[DFT-PBEsol] CoTiNi2Ge4 (Pm, No. 6): formation energy from the elements = -0.31 eV per atom
[SevenNet-0 (machine-learned potential)] HfSnO4 (P2_1/c, No. 14): formation energy from the elements = -2.61 eV per atom
[DFT-PBE] TiWN2 (R-3m, No. 166): formation energy from the elements = -0.81 eV per atom
[PET-OMat-S (machine-learned potential)] WRe3Te8 (Imm2) (remark: doubtful: it includes the strain energy of another functional's geometry): formation energy from the elements = 0.12 eV per atom
[DFT-PBEsol] GeCoSi (F-43m, No. 216): formation energy from the elements = -0.35 eV per atom
[DFT-PBEsol] Mg3ReH7 (P6_3/mmc, No. 194): formation energy from the elements = -0.30 eV per atom
[DFT (LDA)] MoSeS (P-3m1) (remark: doubtful: it includes the strain energy of another functional's geometry): formation energy from the elements = -0.90 eV per atom
[PET-OMAD-S+D3(BJ) (machine-learned potential)] ordered In0.75Ga0.25Te (P3m1, No. 156): formation energy from the elements = -0.20 eV per atom
[PBE+U] La3NiMnO8 (Cmcm, No. 63): formation energy from the elements = -2.79 eV per atom
[PBE+U] TlCrVO5 (Pmn2_1, No. 31): formation energy from the elements = -1.95 eV per atom
[DFT-PBE] WCo2 (Fd-3m) (remark: doubtful): formation energy from the elements = 0.03 eV per atom
[DFT-PBE] NaCl (P6_3/mmc, No. 194), started as wurtzite: formation energy from the elements = -1.80 eV per atom; vs measured: NaCl (cubic, Fm-3m): formation enthalpy -411.3 kJ/mol, or -2.131 eV/atom (298 K)
[MACE-MPA-0 (machine-learned potential)] LaGa3 (Pm-3m, No. 221): formation energy from the elements = -0.50 eV per atom
[PET-OMat-S (machine-learned potential)] Li2AlPTe (P4/mmm): formation energy from the elements = -0.52 eV per atom
[DFT-PBEsol] SnSi2O6 (C222): formation energy from the elements = -2.30 eV per atom
[PET-OMat-S (machine-learned potential)] MgHgSe2 (P-6m2) (remark: doubtful: it includes the strain energy of another functional's geometry): formation energy from the elements = -0.60 eV per atom
[PET-OMat-S (machine-learned potential)] In2Al5As5Sb2 (R3m, No. 160): formation energy from the elements = -0.30 eV per atom
[DFT-PBE] MoReS2Se2 (Pm, No. 6) (remark: doubtful: it includes the strain energy of another functional's geometry): formation energy from the elements = -0.50 eV per atom
[PET-MAD-S 1.6 (machine-learned potential)] Na2CdSi (F-43m, No. 216): formation energy from the elements = -0.02 eV per atom
[DFT (LDA)] KTe2Se6 (R-3m, No. 166): formation energy from the elements = 0.02 eV per atom
[rev-vdW-DF2] Sn3Si4C5Ge2 (Cm, No. 8) (remark: doubtful: it includes the strain energy of another functional's geometry): formation energy from the elements = 0.38 eV per atom
[DFT-PBEsol] In2AlN2As (Imm2, No. 44): formation energy from the elements = -0.28 eV per atom
[MACE-MPA-0 (machine-learned potential)] ordered Cd0.75Zn0.25S (P3m1, No. 156): formation energy from the elements = -0.67 eV per atom
[r2SCAN+rVV10] Al4Se3S (P3m1): formation energy from the elements = -0.87 eV per atom
[DFT (LDA)] SiWO4 (Cmmm): formation energy from the elements = -2.67 eV per atom
[DFT (LDA)] ordered Ge0.5Si0.5O2 (Cmmm, No. 65): formation energy from the elements = -2.51 eV per atom
[rev-vdW-DF2] InBAsSb (R3m, No. 160): formation energy from the elements = 0.15 eV per atom
[DFT-PBE] Cs3As5O9 (P31m, No. 157): formation energy from the elements = -1.46 eV per atom
[SevenNet-l3i5 (machine-learned potential)] AgCuGeTe3 (Cm, No. 8): formation energy from the elements = -0.10 eV per atom
[DFT-r2SCAN] Ta3PtSi4 (Pm): formation energy from the elements = -0.32 eV per atom
[DFT-PBEsol] NiC3P4 (I-42m, No. 121): formation energy from the elements = 0.34 eV per atom
[DFT-PBEsol] ordered MgGe0.5Sn0.25Si0.25N2 (P1, No. 1) (remark: doubtful: it includes the strain energy of another functional's geometry): formation energy from the elements = -0.74 eV per atom